DFT results

Ru2Si in Pnma, free-standing 0.79 nm diameter [010] nanowire, 15 atoms per repeat, as Ru10Si5; PBEsol on rescaled r2SCAN geometries (remark: not checked against measurements); excess energy over the bulk crystal (0 K): 1.252 eV/atom; excess energy per nominal surface area (0 K): 3.06 J/m²
Ni in Fm-3m, free-standing 2.2 nm thick (111) film, 11 atomic layers; GGA-PBEsol (remark: not checked against measurements); excess energy over the bulk crystal (0 K): 0.135 eV/atom; excess energy per nominal surface area (0 K): 2.30 J/m²
AuAl2 in Fm-3m, free-standing 0.69 nm thick (111) film, 6 atomic layers, both faces Al-terminated and cut 0.87 Å above the next Au layer; PBEsol on rescaled r2SCAN geometries (remark: not checked against measurements); excess energy over the bulk crystal (0 K): 0.386 eV/atom; excess energy per nominal surface area (0 K): 1.19 J/m²
Pt2Al3 in P-3m1, free-standing 3.11 nm thick (0001) film, 30 atomic layers, both faces Al-terminated and cut 0.97 Å above the next Pt layer; PBEsol on rescaled r2SCAN geometries (remark: not checked against measurements); excess energy over the bulk crystal (0 K): 0.103 eV/atom; excess energy per nominal surface area (0 K): 1.61 J/m²
Al₃Cu₂ in P3̄m1, freestanding [21̄1̄0]-oriented nanowire, 1.06 nm in diameter,, 25-atom Al₁₅Cu₁₀ repeat unit; PBEsol on rescaled r2SCAN geometries (remark: not checked against measurements; run without spin, though it may be magnetic); excess energy over the bulk crystal (0 K): 0.557 eV/atom; excess energy per nominal surface area (0 K): 1.63 J/m²
Al₃Os₂ in I4/mmm, freestanding 1.76-nm-thick (110)-oriented thin film, 8-atomic-layer-thick film; PBEsol on rescaled r2SCAN geometries (remark: not checked against measurements); excess energy over the bulk crystal (0 K): 0.232 eV/atom; excess energy per nominal surface area (0 K): 2.40 J/m²
IrAl₃ in P6₃/mmc, freestanding [21̄1̄0]-oriented nanowire, 0.85 nm in diameter,, 16-atom Al₁₂Ir₄ repeat unit; RPBE on rescaled r2SCAN geometries (remark: not checked against measurements; partly reconstructed from the ideal cut); excess energy over the bulk crystal (0 K): 0.606 eV/atom; excess energy per nominal surface area (0 K): 1.33 J/m²
HfN in Fm3̄m, freestanding [111]-oriented nanowire, 0.61 nm in diameter,, 20-atom Hf₁₀N₁₀ repeat unit; PBEsol on rescaled r2SCAN geometries (remark: not checked against measurements; partly reconstructed from the ideal cut); excess energy over the bulk crystal (0 K): 1.377 eV/atom; excess energy per nominal surface area (0 K): 2.97 J/m²
Pd2Al3 in P-3m1, free-standing 0.58 nm diameter [2-1-10] nanowire, 7 atoms per repeat, as Al4Pd3; RPBE on rescaled r2SCAN geometries (remark: not checked against measurements); excess energy over the bulk crystal (0 K, surplus atoms referred to Pd metal): 0.879 eV/atom; excess energy per nominal surface area (0 K, surplus atoms referred to Pd metal): 1.25 J/m²
Ta₂Si in I4/mcm, freestanding 1.6-nm-thick (110)-oriented thin film, slab of 15 atomic layers cleaved to leave Ta 0.75 Å above the underlying Si plane on each face; RPBE on rescaled r2SCAN geometries (remark: not checked against measurements); excess energy over the bulk crystal (0 K, surplus atoms referred to diamond Si): 0.227 eV/atom; excess energy per nominal surface area (0 K, surplus atoms referred to diamond Si): 1.78 J/m²
AlTi in P4/mmm, freestanding [001]-oriented nanowire, 1.27 nm in diameter,, indexed to the four-atom unit cell, 32 atoms per translational repeat, i.e. Al₁₆Ti₁₆; PBEsol on rescaled r2SCAN geometries (remark: not checked against measurements); excess energy over the bulk crystal (0 K): 0.667 eV/atom; excess energy per nominal surface area (0 K): 2.14 J/m²
TaC in Fm3̄m, freestanding 1.93-nm-thick (111)-oriented thin film, 15-layer slab, Ta-terminated on both sides; RPBE on rescaled r2SCAN geometries (remark: not checked against measurements); excess energy over the bulk crystal (0 K, surplus atoms referred to Ta metal): 0.127 eV/atom; excess energy per nominal surface area (0 K, surplus atoms referred to Ta metal): 1.74 J/m²
HfSi₂ in Cmcm, freestanding 3.89-nm-thick (010)-oriented thin film, slab of 26 atomic layers cleaved to leave Si 2.10 Å above the underlying Hf plane on each face; PBEsol on rescaled r2SCAN geometries (remark: not checked against measurements); excess energy over the bulk crystal (0 K, surplus atoms referred to diamond Si): 0.090 eV/atom; excess energy per nominal surface area (0 K, surplus atoms referred to diamond Si): 1.76 J/m²
PdSi in Pnma, freestanding 0.56-nm-thick (100)-oriented thin film, slab of 8 atomic layers cleaved to leave Si 0.97 Å above the underlying Pd plane on each face; PBEsol on rescaled r2SCAN geometries (remark: not checked against measurements); excess energy over the bulk crystal (0 K): 0.580 eV/atom; excess energy per nominal surface area (0 K): 1.78 J/m²
TiN in Fm3̄m, freestanding [110]-oriented nanowire, 1.58 nm in diameter,, 62-atom Ti₃₁N₃₁ repeat unit; RPBE on rescaled r2SCAN geometries (remark: not checked against measurements); excess energy over the bulk crystal (0 K): 0.334 eV/atom; excess energy per nominal surface area (0 K): 2.19 J/m²
Ti in P63/mmc, free-standing 0.7 nm thick (0001) film, 3 atomic layers; RPBE on rescaled r2SCAN geometries (remark: not checked against measurements); excess energy over the bulk crystal (0 K): 0.580 eV/atom; excess energy per nominal surface area (0 K): 1.83 J/m²